DFT results

Formula  Symmetry  Theory  Formation energy per atom [eV/atom]
AuSrLiC₄  P1, no. 1  r2SCAN  0.11